Ni2In3 [P-3m1], Y substituting for In (6-fold site), doped with 11.1% yttrium by r2SCAN meta-GGA => lattice constant a 4.468 Å, lattice constant c 5.254 Å, mean distance from the doped site to its 6 nearest neighbours 2.754 Å, change in volume per atom 3.237 %
Pt2Ni [I4/mmm] by r2SCAN meta-GGA => lattice constant a 2.745 Å, lattice constant c 11.05 Å, density 17.91 g/cm³, mean distance to the nearest neighbour 2.596 Å, shortest distance between two atoms 2.596 Å
MnO [P-62m] by r2SCAN meta-GGA (remark: doubtful) => lattice constant a 5.295 Å
Hf3FeRh2 [P4/mmm] by DFT (PBEsol) => lattice constant a 3.193 Å, lattice constant c 9.578 Å
Sb2Se2Te [R3m], P substituting for Se (6-fold site), 1 in 14 by r²SCAN+D3(BJ) => lattice constant a 4.091 Å, lattice constant c 29.50 Å, mean distance from the doped site to its 6 nearest neighbours 2.857 Å, change in volume per atom -1.263 %
YScAg4 [P4/mmm] by r2SCAN meta-GGA => lattice constant a 3.617 Å, lattice constant c 9.121 Å
SnSbAs2 [R3m] by r²SCAN+rVV10 => lattice constant a 3.946 Å, lattice constant c 22.87 Å
LaGaSbBi [C2221], Te substituting for Sb, doped with 25% tellurium by r2SCAN meta-GGA => lattice constant a 4.471 Å, lattice constant b 23.21 Å, lattice constant c 4.511 Å, mean distance from the doped site to its 2 nearest neighbours 2.957 Å, change in volume per atom 0.470 %